Computed values

atomic Cl adsorbed on 4H-SiC(0001), with one H on each top Si atom, coverage 1.02 per nm², reacted: HCl (with H from the surface, unbound) by HSE06-D3//r2SCAN+rVV10 (remark: not checked against measurements) → reactive adsorption energy (against half a free Cl2 molecule) 0.43 eV
H interstitial adjacent to the In-terminated InAs(001)/Al<sub>2</sub>O<sub>3</sub> interface, 0.1 Å into the amorphous Al2O3 from interface 2, the lower cation-terminated (001) face of InAs against Al2O3, bonded to 1 O at charge +1, bonded to 1 O at charge -1 by HSE06 (remark: one site in one model; one charge is only metastable; includes a wider rearrangement of the stack; the H stays a proton, with its electrons on the stack's own atoms; an unsure charge correction; this method missed its lab check) → ε(+1/-1) − E<sub>VBM</sub>, InAs 0.77 eV, distance below the InAs CBM of the Fermi level at which charge states +1 and -1 have equal formation energy -0.53 eV, (+1/-1) charge transition level above the VBM of amorphous Al<sub>2</sub>O<sub>3</sub> 2.61 eV, CTL (+1/-1) depth below the a-Al<sub>2</sub>O<sub>3</sub> CBM 2.83 eV
perovskite SrTiO3 with 1 Ba for Sr and 1 Hf for Ti in 8 formula units, one quasi-random cell, stress-free, space group R3, pseudocubic axes a ≤ b ≤ c by PBEsol (remark: not checked against measurements) → lattice parameter a 3.932 Å, cell length b 3.932 Å, c 3.932 Å, cell volume per formula unit 60.78 Å^3, avg. ∠M–X–M (X = anion linking MX₆ octahedra) 168.3 °
aqueous cleavage of the Si-N bond of Si(OSi(OH)3)(OH)2-NHSiH3 (a cluster model of nitride with silica on it) by HF with HCl, 1 M pre-complexed etchant, +3 explicit H2O, associative route by r2SCAN-D4/SMD//B3LYP-D4 (remark: this method missed its lab check; the change with temperature is unreliable; ωB97M-V's Si-N barriers are far below those from measured etch rates) → lg(k/s⁻¹) per bond from Eyring theory at 80 °C and c(preassociated etchant) = 1 mol/L 9.6
the reaction AlCl3* → AlCl2* + Cl* on Al/Ni-terminated NiAl(110) precovered with 3.2 CH2CHCH2 per nm², 0.94 nm² cell by rev-vdW-DF2 (remark: this method missed its lab check on clean surfaces' barriers; the surface itself rearranges; any barrier to entering the layer is left out) → transition-state energy referenced to the vapor-phase reactant -1.35 eV
I adsorbed on clean Si(100)-p(2×2) with tilted dimers, 3.4 atoms/nm², surface unit cell of 1.18 nm² by r2SCAN+rVV10 (remark: this method missed its lab check on level shifts) → E<sub>VBM</sub> − E<sub>vac</sub> for the upper half of the slab -5.49 eV, E<sub>LUMO</sub> − E<sub>vac</sub> for the upper half of the slab -4.76 eV
sapphire (Al<sub>2</sub>O<sub>3</sub>), calcium–vacancy defect pair (Ca<sub>Al</sub>–V<sub>O</sub>), charge +2, spin 1/2, about C1 symmetry, nucleus: O with 3 Al at 1.89 to 2.02 Å and 1 Ca at 2.78 Å, with the most spin by PBEsol on HSE06 geometries → isotropic hyperfine parameter a for ¹⁷O -25.6 MHz, A<sub>dip</sub>(¹⁷O) (A∥ = A<sub>iso</sub> + 2A_dip) -84.2 MHz, ¹⁷O C<sub>Q</sub> -8.10 MHz, local spin population from Voronoi analysis 0.553 electrons
monoclinic Ga<sub>2</sub>O<sub>3</sub>, aluminum–titanium defect pair (Al<sub>Ga</sub>–Ti<sub>Ga</sub>), charge 0, spin 1/2, on the Ga site with 6 O at a mean 2.00 Å and the Ga site with 6 O at a mean 2.00 Å, about C1 symmetry, nucleus: Ga with 4 O at 1.83 to 1.87 Å, 3.44 Å from the atom with the most spin by HSE06 (remark: rough, as it's sensitive to the k-mesh; the isotropic part lacks core polarization) → A<sub>iso</sub>(⁶⁹Ga) 10.1 MHz, anisotropic part (A∥ − a<sub>iso</sub>)/2 of the ⁶⁹Ga hyperfine interaction 0.61 MHz
the reaction CH3CH(CH3)NH* → CH3CH(CH3)N* + H* on Al-terminated Ni2Al3(10-11) by harmonic transition-state theory on RPBE//rev-vdW-DF2 → log10 k<sub>f</sub>(200 °C) in s⁻¹ -3.3, log10 k<sub>f</sub>(300 °C) in s⁻¹ -0.4, log10 k<sub>f</sub>(400 °C) in s⁻¹ 1.6, log10 of the reverse rate coefficient in s⁻¹ per surface site at 300 °C, for unit coverages of the reacting species 0.0
IrCl₃* → IrCl₂* + Cl* on Ir(111) precovered with 9.7 O/nm², A = 1.03 nm² by rev-vdW-DF2 (remark: this method missed its lab check on clean surfaces' barriers; the layer rearranges into a higher form than its reference, and a lower one may exist; the search may have missed a lower arrangement of the layer) → forward barrier E<sub>a</sub>,fwd, referenced to the adsorbed reactant 0.55 eV, transition-state energy referenced to the vapor-phase reactant -2.20 eV, transition-state destabilization relative to the clean surface, both energies referenced to the gas (positive = less stable) 2.13 eV
amorphous-phase InGaZnO<sub>4</sub>, O atom (bonded to 1 In, 1 Ga and 1 Zn; 3.09 Å from the defect) at an O vacancy holding one H (charge -1; as H on metal; the missing O was bonded to 2 Ga and 1 Zn; nearest metals Ga at 1.4 Å, Zn at 1.9 Å, Ga at 2.3 Å, Ga at 3.0 Å and Zn at 3.4 Å) by HSE06 on r2SCAN geometries (remark: such values missed their lab check; a learned potential made the glass; it may ionize in a larger cell; metals trap two of the electrons, and in HSE06 such forms are almost never as stable as charge +1) → C_Q (e²qQ/h) of ¹⁷O 4.13 MHz
bixbyite Sc<sub>2</sub>O<sub>3</sub>, aluminum at the scandium position (Al<sub>Sc</sub>), 6-coordinate Sc site, mean Sc–O bond length 2.12 Å, spin-only moments 1 μB (charge +1) and 0 μB (charge 0), charge +1 in a higher-lying local minimum by DD-r2SCAN (remark: from an extrapolated curve; such values missed their lab check) → relaxation energy in charge state +1, from the equilibrium geometry of charge state 0 1.17 eV, Huang–Rhys factor in charge state +1, starting from the geometry of charge state 0 24